Simulation summary

PBEsol ΔSCF on r2SCAN+rVV10 geometries gives a surface In atom (bonded to 5 O, and to O of the adsorbate; 1.0 Å below the adsorbate-free surface's top heavy atom; one of 2 alike) beside intact adsorbed acetylacetone (enol) on adsorbate-free In₂O₃(111) in the bixbyite structure (θ = 0.56 nm⁻²) (remark: at best metastable, as a reacted form is lower) an In 3d5/2 core-level shift with respect to the substrate line of 0.10 eV.